According to DD-r²SCAN, Mg on Hf's site next to a vacancy of O in HfO2 (Pca21) (in its lowest form at each charge) (remark: its two charges lie on unlike sites or axes; not checked against measurements) has a transition level above valence band (-1/-2) of 5.10 eV, a pressure coefficient of the transition level's height above the valence band (-1/-2) of -7 meV/GPa and a pressure coefficient of the transition level's depth below the conduction band (-1/-2) of 18 meV/GPa.
According to DD-r²SCAN, interstitial Co in 4H-SiC (P63mc) (net spin 2 μB at charge +1 and 1 μB at charge 0, in a metastable form at charge 0) (remark: one charge is never the lowest (negative U)) has a transition level above valence band (+1/0) of 2.66 eV and a transition level below conduction band (+1/0) of 0.85 eV.